Simulation summary

Compound & Space group & System & Method & Remark & Result & lab value \\
\hline
barium strontium oxide (Ba2SrO3) & P-3m1, trigonal & - & GGA-PBEsol & - & E_f -2.7 eV atom⁻¹ & - \\
Sr2TeI2 & P-3m1, trigonal & - & RPA@r²SCAN & - & E_f -2.1 eV atom⁻¹ & - \\
Ba-Au-Sn compound Ba2Au2Sn & Immm, orthorhombic & +3% biaxial strain in the (100) plane, other dimensions held & r²SCAN & - & mean nearest-neighbor separation 3.191 angstrom; shortest Ba–X distance (X in the first shell) 3.479 angstrom; longest center-to-vertex distance in the Ba coordination polyhedron 4.259 angstrom & - \\
scandium indium aluminum nitride (ScInAlN3) & P-3m1, trigonal & - & HSE06 & - & theoretical min. direct gap 2.614 eV & - \\
thallium indium bromide (TlIn3Br4) & Cmmm, orthorhombic & - & DD-RSH-CAM & - & theoretical min. direct gap 2.093 eV & - \\
ScPtNiSn & F-43m & - & MS2 & - & volume per atom 16 Å³/atom & - \\
Si2GeC & P-4m2, tetragonal & - & HSE06 & - & theoretical energy band gap 0.0 eV & - \\
Zr2SnPtSe4Te4 & Cm, monoclinic & - & SevenNet-l3i5 (machine-learned potential) & doubtful: it includes the strain energy of another functional's geometry & E_f -0.7 eV atom⁻¹ & - \\
Mn-Ru-Bi compound MnRu2Bi & Fm-3m, cubic & - & r²SCAN+rVV10 & - & magnetic moment 1.0 μB per atom & - \\
CsRbNa2Ti2O6 & Amm2 & +2.4% uniaxial strain along [100] & GGA-PBEsol & - & theoretical min. direct gap 3.656 eV & - \\
Na2TlPSe4 & I-42m, tetragonal & - & LDA & - & volume per atom 26 Å³/atom & - \\
SrO & P63/mmc & - & HSE06 & - & theoretical min. direct gap 4.551 eV & SrO (NaCl type, Fm-3m): smallest direct gap 5.79 eV (single crystal, 2 K, direct gap at X point) \\
Co-Pt compound CoPt8 & I4/mmm, tetragonal & +1.5% biaxial strain in the (001) plane & HSE03 & - & D(E) averaged from about 0.2 eV below to about 0.2 eV above E_F 0.665 states/eV per atom; spin polarization around the Fermi energy -4.75 %; largest atomic spin magnetic moment 2.530 μ_B; elastic strain energy 4.642 meV atom⁻¹; ⟨σ_∥⟩ (tension positive) 3.339 GPa & - \\
SnSTe & I212121 & - & SG4 & - & volume per atom 33 Å³/atom & - \\
Y-In compound Y3In & P4/mmm, tetragonal & - & GGA-PBEsol & - & intrinsic resistivity at 300 K 80 μΩ·cm & - \\
Sr-Mn-Sn compound SrMn2Sn2 & I4/mmm, tetragonal & - & SCAN+rVV10 & - & volume per atom 24 Å³/atom & - \\
rubidium potassium gold antimonide (RbK4AuSb2) & R-3m, rhombohedral & - & GGA-PBEsol & - & hole effective mass (harmonic mean over directions) 0.712 m0; isotropic shear modulus μ (Hill approximation) 6.09 GPa; aggregate Young's modulus Y (VRH) 16.35 GPa; C11 32.76 GPa; C12 13.55 GPa & - \\
YVOSe2 & C2/m & - & HISS & - & largest atomic spin magnetic moment 1.946 μ_B & - \\
Nb-Co-Cu compound NbCo2Cu & Fm-3m, cubic & - & PET-OMAD-S (machine-learned potential) & - & volume per atom 12 Å³/atom & - \\
ordered ZnS0.4Se0.2Te0.4 & I-4m2, tetragonal & - & Stillinger-Weber (force field) & - & min. optical phonon freq. at Γ (imag. as negative) 59.04 cm^-1 & - \\
CaPbCdO2ICl & Cm & - & GGA-PBEsol & - & aggregate compressional wave velocity V_P 3.158 km/s; S-wave velocity of the polycrystalline material 1.684 km/s; Debye temperature from elastic wave velocities 198.4 K & - \\
FeAsO4 & I41md, tetragonal & - & MS-B86bl & - & magnetic moment 0.5 μB per atom & - \\
calcium lead iodide (CaPb2I6) & C2/m, monoclinic & - & HISS & - & theoretical min. direct gap 3.605 eV & - \\
W4S5Se3 & P3m1 & at 1.5 GPa & LDA (VWN) & - & theoretical energy band gap 0.6 eV & - \\